Task: estimate the r2SCAN+rVV10 result for Cs2Nb3O5Cl7 (C2/c).
Answer: mean Bader charge (Cs) 0.88 e, mean Bader charge (Nb) 2.74 e, mean Bader charge (O) -1.10 e and mean Bader charge (Cl) -0.65 e

Task: estimate the DFT-r2SCAN result for Zn₂AgSrF₈ (No. 82).
Answer: mean Bader charge (Ag) 1.32 e, mean Bader charge (Sr) 1.73 e, mean Bader charge (Zn) 1.50 e and mean Bader charge (F) -0.76 e

Q: What does r2SCAN+rVV10 give for Y₄SbPSe₂ (No. 10)?
A: The mean Bader charge (Y) is 1.75 e, the mean Bader charge (Sb) is -1.81 e, the mean Bader charge (P) is -2.07 e and the mean Bader charge (Se) is -1.56 e.

Q: What does DFT-r2SCAN give for Hg₃Cs₂F₈ (No. 12)?
A: The mean Bader charge (Cs) is 0.94 e, the mean Bader charge (Hg) is 1.30 e and the mean Bader charge (F) is -0.72 e.

Task: estimate the DFT-r2SCAN result for Fe₅CrTa₆ (No. 65).
Answer: mean Bader charge (Ta) 0.76 e, mean Bader charge (Cr) -0.35 e and mean Bader charge (Fe) -0.85 e

Task: estimate the r2SCAN+rVV10 result for C₁₀H₁₆BrN₂S₄Sb (No. 2).
Answer: mean Bader charge (N) -1.26 e, mean Bader charge (H) 0.04 e, mean Bader charge (Sb) 1.32 e, mean Bader charge (C) 0.18 e, mean Bader charge (S) -0.15 e and mean Bader charge (Br) -0.63 e

Q: What does DFT-r2SCAN give for AgPd₅Y₂ (No. 139)?
A: The mean Bader charge (Y) is 1.73 e, the mean Bader charge (Pd) is -0.63 e and the mean Bader charge (Ag) is -0.31 e.

Q: What does DFT-r2SCAN give for SrCaCd2Pb2 (P3m1)?
A: The mean Bader charge (Sr) is 1.35 e, the mean Bader charge (Ca) is 1.38 e, the mean Bader charge (Cd) is -0.31 e and the mean Bader charge (Pb) is -1.05 e.

Task: estimate the DFT-r2SCAN result for CdRh₂Ca₂ (No. 71).
Answer: mean Bader charge (Ca) 1.33 e, mean Bader charge (Rh) -1.23 e and mean Bader charge (Cd) -0.21 e

Task: estimate the r2SCAN+U+rVV10 result for SnMnNa₂Cl₆ (No. 146).
Answer: mean Bader charge (Na) 0.88 e, mean Bader charge (Mn) 1.47 e, mean Bader charge (Sn) 1.35 e and mean Bader charge (Cl) -0.76 e

Q: What does DFT-r2SCAN give for IrY (No. 62)?
A: The mean Bader charge (Y) is 1.68 e and the mean Bader charge (Ir) is -1.68 e.

Q: What does r2SCAN+rVV10 give for RhSr₂P (No. 160)?
A: The mean Bader charge (Sr) is 0.95 e, the mean Bader charge (Rh) is -0.88 e and the mean Bader charge (P) is -1.02 e.

Task: estimate the DFT-r2SCAN result for Pt₉FeMg₂ (No. 123).
Answer: mean Bader charge (Mg) 1.66 e, mean Bader charge (Fe) 1.05 e and mean Bader charge (Pt) -0.49 e

Task: estimate the DFT-r2SCAN result for Rh₂Cs₃O₆ (No. 148).
Answer: mean Bader charge (Cs) 0.87 e, mean Bader charge (Rh) 1.63 e and mean Bader charge (O) -0.98 e

Task: estimate the DFT-r2SCAN result for Mg3ZnS4 (P-43m).
Answer: mean Bader charge (Mg) 1.67 e, mean Bader charge (Zn) 0.98 e and mean Bader charge (S) -1.50 e

Q: What does DFT-r2SCAN give for Ga₂CoLa₈ (No. 12)?
A: The mean Bader charge (La) is 0.66 e, the mean Bader charge (Co) is -1.74 e and the mean Bader charge (Ga) is -1.76 e.

Q: What does DFT-r2SCAN give for Pt₈NiMo₂ (No. 12)?
A: The mean Bader charge (Mo) is 1.10 e, the mean Bader charge (Ni) is 0.50 e and the mean Bader charge (Pt) is -0.34 e.

Q: What does r2SCAN+rVV10 give for Ba2CaP2 (P21/c)?
A: The mean Bader charge (Ba) is 1.31 e, the mean Bader charge (Ca) is 1.36 e and the mean Bader charge (P) is -1.99 e.

Task: estimate the r2SCAN+rVV10 result for C₈H₈BrClO (No. 14).
Answer: mean Bader charge (C) 0.13 e, mean Bader charge (H) 0.08 e, mean Bader charge (O) -1.17 e, mean Bader charge (Br) -0.18 e and mean Bader charge (Cl) -0.27 e

Q: What does DFT-r2SCAN give for Ag2Sn3Se6 (C2/m)?
A: The mean Bader charge (Ag) is 0.39 e, the mean Bader charge (Sn) is 1.16 e and the mean Bader charge (Se) is -0.71 e.

Q: What does DFT-r2SCAN give for MgLaB₃O₇ (No. 67)?
A: The mean Bader charge (La) is 2.26 e, the mean Bader charge (Mg) is 1.76 e, the mean Bader charge (B) is 2.43 e and the mean Bader charge (O) is -1.61 e.

Q: What does DFT-r2SCAN give for K₂Mg(H₂P₂O₇)₂·2H₂O (No. 2)?
A: The mean Bader charge (K) is 0.91 e, the mean Bader charge (Mg) is 1.78 e, the mean Bader charge (H) is 0.65 e, the mean Bader charge (P) is 3.87 e and the mean Bader charge (O) is -1.52 e.

Q: What does DFT-r2SCAN give for Zn₅Pt₄Rh (No. 123)?
A: The mean Bader charge (Rh) is -0.48 e, the mean Bader charge (Pt) is -0.68 e and the mean Bader charge (Zn) is 0.64 e.

Q: What does DFT-r2SCAN give for Ag₃Sb₄F₂₄ (No. 220)?
A: The mean Bader charge (Ag) is 1.11 e, the mean Bader charge (Sb) is 3.40 e and the mean Bader charge (F) is -0.71 e.